PBEsol gives B<sub>4</sub>AsP<sub>3</sub> (space group Cm, No. 8) an orientationally averaged electronic relative permittivity ε<sub>r</sub>,∞ of 9.407 and a zero-frequency electronic refractive index (directional average) of 3.067.